Computed values

According to r2SCAN on r2SCAN+rVV10 geometries, a surface N atom (bonded to 3 Si; 3.2 Å below the surface's top heavy atom; one of 12 alike) of β-Si3N4(0001) with 6.0 Cl and 6.0 NH per nm² has a Bader atomic charge q(N) in the electronic ground state of -2.31 e, a net Bader charge of the core-ionized nitrogen atom, core-hole charge included of -1.72 e and a peak-to-peak variation of the initial-state nitrogen 1s shift among like atoms of 0.25 eV.